Calculated properties

triclinic C₁₃H₁₀N₄O (P1̄, triclinic); r²SCAN+rVV10; avg. Bader charge (C): 0.36 e; avg. Bader charge (H): 0.08 e; avg. Bader charge (O): -1.24 e; avg. Bader charge (N): -1.07 e
monoclinic MnKCsI₄ (P2₁/m, monoclinic); r²SCAN+U+rVV10 shifted to the HSE06 gap; refractive index at 589 nm nearly normal to the bc plane: 1.87; refractive index n at 8° from [010] (λ = 589 nm): 1.87; refractive index n in the crystallographic c direction at λ = 589 nm: 1.89
BaSrGa2Ge2 (P63/mmc); r²SCAN; electron occupation of the 4s subshell per germanium atom: 1.4; centroid of the occupied Ge 4s PDOS (E_F = 0): -8.81 eV; electron occupation of the 4p subshell per germanium atom: 3.3; centroid of the occupied Ge 4p PDOS (E_F = 0): -2.82 eV
tetragonal AlSrGe₃ (I4mm, tetragonal); r²SCAN; unscreened Drude ħω_p: 6.15 eV; minimum unscreened ħω_p over polarizations: 1.52 eV; lowest plasmon excitation energy: 14.03 eV; solar energy absorption of an opaque layer: 38 %; luminous transmittance of a 10 nm thick film: 21 %; bandwidth of hyperbolic dispersion: 0.99 eV
LaRhZn11 (C2/m); r²SCAN; enthalpy of formation: -0.3 eV atom⁻¹
hexagonal Zn₃Mg₆La₂ (P6̄2m, hexagonal); r²SCAN; Re ε_r at 633 nm wavelength: -11; imaginary dielectric function ε_2(633 nm): 16
Pb3Cr2(PO4)4 (P21/c); r²SCAN+U; electron occupation of the 3p subshell per phosphorus atom: 1.0; DOS-weighted average of E − E_VBM over occupied P 3p states: -5.57 eV; electron occupation of the 2p subshell per oxygen atom: 5.0; DOS-weighted average of E − E_VBM over occupied O 2p states: -3.39 eV
monoclinic Pb₂NbO₈Se₂Cl (P2₁, monoclinic); r²SCAN shifted to the HSE06 gap; static refractive index n(0): 2.05; optical dielectric constant: 4.22; refractive index at 589 nm: 2.11; long-wavelength birefringence: 0.131; birefringence (λ = 589 nm): 0.144; Abbe number: 26
rhombohedral NiBa₂Te₃O₁₂ (R3̄m, rhombohedral); r²SCAN+U; bandgap pressure coefficient α_P: 45.9 meV/GPa; calculated ∂E_g/∂(ln V): -4.26 eV; calculated slope of the minimum direct gap vs. ln(V/V_0): -4.26 eV; fractional change in magnetic moment per fractional change in volume: -0.08; bulk modulus: 92.8 GPa
tetragonal SnNi₆Zr (P4/mmm, tetragonal); r²SCAN; small-sphere absorption in water over the 400–700 nm range: 15 μm²/μm³; small-sphere absorption in water over the 700–1350 nm range: 2.7 μm²/μm³
tetragonal AlZn₂Rh (I4/mmm, tetragonal); r²SCAN; nearest-neighbour bond length d(Rh–Al): 2.57 Å; nearest-neighbour spacing d(Zn–Zn): 2.57 Å
tetragonal ordered CaPt₂Ga₀.₅Al₁.₅ (P4̄m2, tetragonal); r²SCAN; enthalpy of formation: -1.1 eV atom⁻¹
tetragonal Au₂PbCl₈ (I422, tetragonal); r²SCAN+rVV10; enthalpy of formation: -0.7 eV atom⁻¹
monoclinic Pd₂Sr₃Ge₄ (C2/m, monoclinic); r²SCAN; λ_dip (reflectance): 650 nm; dip reflectivity R_dip: 40 %
trigonal NiGeSbO₆ (P3̄1c, trigonal); r²SCAN+U; electron DOS mass m_de: 6.5 m_e; N_c at 300 K: 4.1e+20 cm⁻³; energy separation to the next conduction band of the same spin: 0.00 eV; valence-band hole effective mass: 1.8 m_e; m_h* (DOS): 3.6 m_e; 300 K effective density of valence-band states N_V: 1.7e+20 cm⁻³
orthorhombic TcCuO₄ (Cmcm, orthorhombic); r²SCAN; electron mass parallel to the b-axis: 0.66 m_e; electron effective mass along the a axis: 0.68 m_e; m_e* along c: 1.5 m_e
orthorhombic Al₃Au₂NiZr₂Sc (Amm2, orthorhombic); r²SCAN; enthalpy of formation: -0.7 eV atom⁻¹
rhombohedral K₂TiB₂O₆ (R3̄m, rhombohedral); r²SCAN; elastic modulus c11: 300 GPa; elastic modulus c12: 87.7 GPa; elastic modulus c13: 35.3 GPa; elastic modulus c33: 78.7 GPa; elastic modulus c44: 13.1 GPa; elastic modulus c14: 0.2 GPa
triclinic C₂₄H₁₆Cu₄N₃₀ (P1̄, triclinic); r²SCAN+rVV10; calculated direct band gap: 1.08 eV
trigonal K₂RbH₃ (P3̄m1, trigonal); r²SCAN; electron band mass: 0.53 m_e
monoclinic Ni₂Sr₃Ge₄ (C2/m, monoclinic); r²SCAN; elastic modulus c44: 39.6 GPa; elastic modulus c55: 49.6 GPa; elastic modulus c66: 37.4 GPa; elastic modulus c15: -5.0 GPa; elastic modulus c25: -14.1 GPa; elastic modulus c35: -16.5 GPa
monoclinic FeMoP (P2₁/m, monoclinic); r²SCAN; Bader volume averaged over Mo sites: 13.0 Å3; Bader volume averaged over Fe sites: 9.8 Å3; Bader volume averaged over P sites: 13.4 Å3
tetragonal ordered V₂W₀.₅Mo₂.₅ (P4/mmm, tetragonal); r²SCAN; atomic volume: 15 Å³ per atom
Cr(SH)S (Pnma); r²SCAN; electron band mass: 0.54 m_e
orthorhombic Pt₄Fe₃V (Pmma, orthorhombic); r²SCAN; V 3d contribution to N(E_F) in states per eV per V atom: 1.00; Fe 3d contribution to N(E_F) in states per eV per Fe atom: 0.63; Pt 5d contribution to N(E_F) in states per eV per Pt atom: 0.23
orthorhombic Bi₂Pt₃Sb (Cmcm, orthorhombic), 121Sb Mössbauer effect; r²SCAN; Sb isomer shift relative to InSb: -0.31 mm/s; eQV_zz(Sb): -0.32 mm/s
tetragonal IrMnTi₂ (P4/mmm, tetragonal); r²SCAN; Bader volume averaged over Ti sites: 9.2 Å3; Bader volume averaged over Mn sites: 15.7 Å3; Bader volume averaged over Ir sites: 21.2 Å3
orthorhombic CrMg₃H₈ (P2₁2₁2₁, orthorhombic); r²SCAN; atomic volume: 8 Å³ per atom
orthorhombic Li₂Si₂O₅ (Ccc2, orthorhombic); r²SCAN; B/G: 1.57; longitudinal sound velocity v_L: 7.88 km s⁻¹; transverse speed of sound: 4.62 km s⁻¹; average sound velocity: 5.13 km s⁻¹; T_D: 681 K; lower limit of lattice thermal conductivity: 1.9 W/mK
tetragonal IrMg₃Y₄ (P4/mmm, tetragonal); r²SCAN; unscreened Drude ħω_p: 3.50 eV; minimum unscreened ħω_p over polarizations: 3.09 eV; lowest plasmon excitation energy: 11.74 eV; plasmonic FOM (−Re ε/Im ε) at 633 nm: 0.19; solar energy absorption of an opaque layer: 43 %; luminous transmittance of a 10 nm thick film: 34 %
KCaRuCl6 (P-31c); r²SCAN+rVV10; electron DOS mass m_de: 12 m_e; N_c at 300 K: 1.1e+21 cm⁻³; energy separation to the next conduction band of the same spin: 0.00 eV; valence-band hole effective mass: 16 m_e; m_h* (DOS): 12 m_e; 300 K effective density of valence-band states N_V: 9.9e+20 cm⁻³
triclinic PuCsBr₅ (P1̄, triclinic); r²SCAN+rVV10; enthalpy of formation: -1.8 eV atom⁻¹